Computed values

PBEsol run on Zr4CN (Cmmm, No. 65) finished: V/N = 16.2 Å³/atom
r2SCAN run on ordered AlAs0.5Sb0.5 (P-4m2, No. 115), -1% uniaxial strain along [110] finished: V/N = 26.0 Å³/atom
TM run on IrCuAl2 (P63mc, No. 186) finished: V/N = 14.3 Å³/atom
LDA run on Ca2MgPAs (Cmc21, No. 36) finished: V/N = 23.1 Å³/atom
HSE06 run on ZrNbFe2 (P4/mmm, No. 123) (remark: doubtful) finished: V/N = 16.9 Å³/atom
MACE-MPA-0 (machine-learned potential) run on Ta3Rh5 (Cmmm), -0.8% biaxial strain in the (001) plane finished: V/N = 15.4 Å³/atom
TM run on CaZrN2 (R-3m, No. 166), at 4 GPa finished: V/N = 13.0 Å³/atom
r2SCAN+SOC run on BeAg2GeTe4 (I-42m, No. 121) finished: V/N = 28.9 Å³/atom
r2SCAN run on SrAl2C2 (P-3m1, No. 164), +2.4% biaxial strain in the (0001) plane finished: V/N = 14.7 Å³/atom
HSE12s+SOC run on VGe2 (I4/mmm, No. 139) finished: V/N = 14.2 Å³/atom
HSE06 run on Pd4AuIn (P-1) finished: V/N = 16.1 Å³/atom
LDA run on SrPtZn2 (R3m) finished: V/N = 21.3 Å³/atom
MEAM (force field) run on CoPd5 (P-62m, No. 189) finished: V/N = 14.0 Å³/atom
HSE06 run on MnMgC2O6 (R-3, No. 148) finished: V/N = 9.8 Å³/atom
r2SCAN run on ordered Zr1.5Ti1.5C2 (C2, No. 5) finished: V/N = 13.8 Å³/atom
SOGGA run on Ga2AlSb3 (Cm, No. 8) finished: V/N = 28.5 Å³/atom
PBEsol run on HfMoSi2C4 (P3m1, No. 156) finished: V/N = 12.1 Å³/atom
PBEsol run on Ti2TaCu3 (P2/m) finished: V/N = 14.0 Å³/atom
r2SCAN run on In4SbBi3 (P-43m, No. 215) finished: V/N = 37.7 Å³/atom
r2SCAN run on Ti2C (P-31m, No. 162) finished: V/N = 13.0 Å³/atom
LDA run on MgRhCuGa (F-43m, No. 216) finished: V/N = 13.4 Å³/atom
PET-OMat-S (machine-learned potential) run on Mn3HgS2Te2 (P3m1, No. 156) (remark: not the ground state) finished: V/N = 27.8 Å³/atom
MS0 run on Ba2MgMoO6 (Fm-3m) finished: V/N = 13.3 Å³/atom
PET-OMAD-S (machine-learned potential) run on BeMgSn2As4 (I-42m, No. 121) finished: V/N = 24.5 Å³/atom